{"formula": "(2×2)-O_fcc/Pt(111) at θ_O = 0.25", "case": "surface Pt atom (bonded to O and 9 Pt, and to C of the adsorbate; 0.8 Å below the adsorbate-free surface's top heavy atom) beside the adsorbed product of the step RuCp2 → Ru(C5H5)* + C5H5*, at a coverage of 0.94/nm²", "xc": "r²SCAN ΔSCF on r²SCAN+rVV10 geometries", "remark": "its lab check passed, but had no case like this; the program warned about the relaxation's electronic state; the product may have lower forms", "core-level Pt 4f7/2 binding energy (from the Fermi level, calibrated to one measured line) [eV]": 71.57, "core-level Pt 4f7/2 binding-energy shift (relative to the substrate's own line) [eV]": 0.51, "initial-state part of the Pt 4f7/2 shift (relative to the substrate's own line) [eV]": 0.29, "final-state (screening) part of the Pt 4f7/2 shift (relative to the substrate's own line) [eV]": 0.22}